tetragonal (P42/nmc) ZrO2 with Ca on 6.25% of the cation sites and Mo on 6.25% of the cation sites, stress-free, one quasi-random Zr28Ca2Mo2O64 cell
functional: r2SCAN+rVV10
remark: not checked against measurements
⟨ε∞⟩: 5.11

amorphous In-Ga oxide (In:Ga = 1:5), O atom (neighbours Ga at 1.82 Å (which has 5 O), Ga at 1.89 Å (5 O), Ga at 1.92 Å (5 O)), defect-free, quenched sample 7
functional: r2SCAN meta-GGA
remark: not checked against measurements; a learned potential made the glass
initial-state O 1s core-level binding energy shift relative to the O average in the defect-free film: -0.55 eV

amorphous In-Ga-Zn oxide (In:Ga:Zn = 2:3:1), O atom (bonded to 3 In and 1 Zn; 3.19 Å from the defect) at an O vacancy (charge 0; the missing O was bonded to 2 In and 2 Ga; nearest metals Ga at 1.7 Å, In at 1.9 Å, Ga at 2.6 Å, In at 2.7 Å and Ga at 3.6 Å)
functional: r2SCAN meta-GGA
remark: not checked against measurements; a learned potential made the glass; with the core hole its sign may differ
initial-state O 1s core-level binding energy shift relative to the O average in the defect-free film: -0.24 eV
initial-state O 1s core-level shift (CLS) from the same atom's binding energy in the pristine structure: -0.06 eV

nitrided SiO2 on Si-lattice-matched strained Si0.75Ge0.25(110), O atom (bonded to 2 Si at 1.60 to 1.66 Å with an angle of 157°; 3.1 Å from the defect's centre; 0.7 Å into the amorphous SiO2 from the interface) at a Si dangling bond (backed by two Si and one Ge) (charge -1; 0.3 Å into the Si0.75Ge0.25 from the interface) in a stack
functional: r2SCAN ΔSCF on HSE06 geometries
remark: atoms' shifts narrowly missed their lab check; one small model of the interface
XPS binding-energy shift of O 1s from the same atom's defect-free value: -0.56 eV